Calculated properties

With r2SCAN, we obtain for In2AlP2As in P3m1 (biaxial ε_∥ = -4.5%, (0001) plane) a lattice parameter along the a axis of 3.937 Å, a lattice constant c of 10.35 Å, a mass density of 4.705 g/cc, a ⟨d_NN⟩ of 2.428 Å, a shortest In–X distance (X in the first shell) of 2.483 Å and a maximum first-shell bond length around indium of 2.624 Å.
With HISS, we obtain for RbLiSnCl6 in P312 (P = 3 GPa) a calculated energy band gap of 5.10 eV.
With SevenNet-0 (machine-learned potential), we obtain for Ba2Mg3In in R-3m a lowest optical-branch frequency at the BZ center (negative for an imaginary mode) of 30.30 cm^-1.
With LDA, we obtain for ZrTa2C in Cmmm (biaxial ε_∥ = +1%, (001) plane) an average DOS within approximately ±0.2 eV of the Fermi level of 0.562 states/eV per atom and a ⟨v_F⟩ of 3.382 10⁵ m/s.
With MACE-MPA-0 (machine-learned potential), we obtain for BeZn2CdS4 in P-42m a volume of 19.9 Å^3/atom.
With PBEsol, we obtain for Ga2B2As3Sb in R3m an incompressibility of 87 GPa.
With HSE06, we obtain for Ra2LaFeO6 in Fm-3m (remark: not the ground state) a volume of 15.1 Å^3/atom.
Calculations on BaZnTe2O7 in Ama2 (biaxial ε_∥ = -3%, (001) plane) with DD-r2SCANH yield a calculated energy band gap of 4.83 eV.
With revM11, we obtain for Zn4SSe3 in Cm a calculated energy band gap of 7.28 eV.
With SOGGA, we obtain for CaNiCu2 in R3m an average DOS within approximately ±0.2 eV of the Fermi level of 0.449 states/eV per atom and a ⟨v_F⟩ of 5.567 10⁵ m/s.
Calculations on Ag2BrCl in Cmmm with PBEsol yield a mass density of 4.838 g/cc, a ⟨d_NN⟩ of 2.564 Å, a lattice parameter along the a axis of 9.898 Å, a unit cell dimension b of 10.58 Å, a lattice constant c of 4.343 Å and an average distance from Cl to its 4 nearest neighbors of 2.561 Å.
Calculations on V4CrFe in P4/mmm with LDA yield an average DOS within approximately ±0.2 eV of the Fermi level of 0.642 states/eV per atom.
Calculations on NaZnAsO4 in I-4 (-1% uniaxial strain along [100]) with PBEsol yield a strain energy per atom of 0.161 meV atom⁻¹ and a uniaxial normal stress (compression negative) of -0.357 GPa.
Calculations on Hg3SSe2 in P3m1 (P = 4 GPa) with HISS yield a calculated E_g (direct) of 0.418 eV.
With PBEsol, we obtain for InAl2PAs2 in Imm2 a volume of 23.6 Å^3/atom.
With HSE06, we obtain for MgZn4Se3Te2 in R3m a volume of 26.2 Å^3/atom.